{"formula": "HfN2SbTi2", "sg": "P63/mmc", "case": "(10-10) surface", "xc": "DFT-PBEsol", "work function [eV]": 3.61}
{"formula": "KBa2AlO4", "sg": "P213", "xc": "DFT-r2SCAN", "magnetic moment [μB/atom]": 0.00}